HfFeSe (space group #216), (110) facet, film thickness 4.1 Å
functional: PBEsol
remark: doubtful
γ_surf: 1.6 J/m2

ordered Hf0.5Ti0.5O2 (space group #4), (001) facet, film thickness 10.1 Å
functional: PBE
E_vac − E_VBM: 4.4 eV

TiAs (space group P63/mmc), (11-20) surface, 5.5 Å film
functional: PBE
γ_surf: 1.4 J/m2

Ta2MoCo (space group #225), (110) facet, film thickness 6.7 Å
functional: LDA
net magnetic moment μ: 0.0 Bohr magnetons per atom

Sr2HfZrO6 (space group #87)
functional: MACE-MPA-0+D3(BJ) (machine-learned potential)
minimum optical phonon frequency ω_min at the Γ point (imaginary modes negative): -84.38 1/cm

SrCu2N2 (space group #10), (110) facet, film thickness 10.0 Å
functional: PBEsol
mean nearest-neighbour distance: 1.986 Å
slab thickness between the outermost nuclei: 7.934 Å
minimum nearest-neighbour distance: 1.788 Å

ordered Sn0.5Si0.5O2 (space group #82), (100) facet, film thickness 5.3 Å
functional: HSEsol
calculated bandgap: 4.3 eV

ordered Sc0.875In0.125N (space group #12)
functional: PBE
E_f: -1.6 eV per atom

HfZr2TiN4 (space group P2/m), S substituting for N (next to 2 Hf, 1 Ti and 3 Zr), 12.5% S
functional: r²SCAN+SOC
average DOS within approximately ±0.4 eV of the Fermi level: 0.322 states/eV per atom

ordered Ge0.1Si0.9 (space group #8), In_{Si} center (site 3 of 9), 1 in every 27 substituted
functional: TPSS
remark: doubtful: it includes the strain energy of another functional's geometry
substitution energy: 1.2 eV

TaNbAsP (space group #44), (100) facet, film thickness 10.0 Å
functional: SevenNet-0 (machine-learned potential)
γ_surf: 1.8 J/m2

calcite CaCO3 (space group #167), V_{Ca}^× center, supercell size: 40 atoms, reference: pure elements
functional: MACE-MPA-0 (machine-learned potential)
formation enthalpy: 8.8 eV

CsCl-type TiRu, (110) facet, film thickness 8.6 Å
functional: PBEsol
average DOS within approximately ±0.2 eV of the Fermi level: 0.705 states/eV per atom

LiAg3Cl4 (space group #12), (100) facet, film thickness 19.1 Å
functional: HSE06@PBE
conduction band minimum below the vacuum level: 4.1 eV

CdZnSeTe (space group P3m1), (11-20) surface, 4.3 Å film
functional: PBE+D3(BJ)
conduction band minimum below the vacuum level: 3.1 eV

SnGe2 (space group #156), F_{i}^× center, 24-atom simulation cell, Ge-rich chemical potentials
functional: optB86b-vdW
remark: doubtful: it includes the strain energy of another functional's geometry
formation enthalpy: -2.4 eV

Ge2SnN4 (space group #6)
functional: optB88-vdW
remark: doubtful: it includes the strain energy of another functional's geometry
E_f: 0.0 eV per atom

PbO, V_{O}^× center in a sheet, 36-atom supercell
functional: PBE
conduction band minimum below the vacuum level: 2.1 eV

ordered In0.5Al0.5P (space group #26), V_{Al}^× center, supercell size: 32 atoms, reference: pure elements
functional: PBEsol
formation enthalpy: 5.0 eV

Al5GaP6 (space group #157)
functional: HSE06@PBE
calculated bandgap: 2.5 eV

K2BiNbO6 (space group #225)
functional: MACE-MPA-0 (machine-learned potential)
Voigt–Reuss–Hill shear modulus: 84.77 GPa
VRH-averaged elastic modulus E: 206.5 GPa
ω_max(Γ) of the simulation cell: 745.9 1/cm
isotropic Poisson ratio (VRH): 0.218
vL (polycrystal): 6.545 km/s
aggregate shear-wave velocity VS: 3.929 km/s

AlCu (space group #187), (11-20) facet, film thickness 9.7 Å
functional: PBEsol
WF: 4.1 eV

TiHfCN (space group #166), (11-20) facet, film thickness 7.8 Å
functional: PBEsol
mean nearest-neighbour distance: 2.092 Å
slab thickness between the outermost nuclei: 6.319 Å
minimum nearest-neighbour distance: 1.970 Å

Ta3CN2 (space group #38), (010) facet, film thickness 4.6 Å
functional: PBE
γ_surf: 3.1 J/m2

Hf2CN (space group P4/mmm)
functional: LDA (VWN)
calculated bandgap: 0.0 eV

Sn3SSeTe (space group #156), Se_{i}^× center, supercell size: 24 atoms, reference: pure elements
functional: WC
formation enthalpy: 2.3 eV

ordered Al0.2Sc0.8N (space group #87), (100) facet, film thickness 3.5 Å
functional: PBEsol
E_vac − E_VBM: 3.9 eV

ordered Si0.5Ge0.5 (space group #38), Co_{Si} center (next to 4 Ge), -1.2% biaxial strain in the (100) plane (cubic {110}), 1 in 16 substituted
functional: rev-vdW-DF2
remark: doubtful: the moment doesn't fit the electron count, so bands are partly filled on this k-mesh
total magnetic moment per cell: 0.659 μ_B
max. atomic spin moment ms: 0.476 μ_B

Ga3Te2Se (space group #8), sheet, layer count 2
functional: PBE+D3(BJ)
remark: doubtful
E_vac − E_VBM: 5.1 eV

ordered W0.5Mo0.5Te2 (space group #12), sheet, layer count 2
functional: rev-vdW-DF2
conduction band minimum below the vacuum level: 4.0 eV

Ba2ZrTiO6 (space group Fm-3m)
functional: PBEsol
unit-cell edge length a: 8.146 Å
crystallographic density Dx: 6.264 g/cm³
mean nearest-neighbour distance: 2.170 Å
average nearest-neighbor distance around Ba (CN = 12): 2.881 Å

Ti3CuAl2 (space group #10), (001) facet, film thickness 6.8 Å
functional: PBE
net magnetic moment μ: 0.1 Bohr magnetons per atom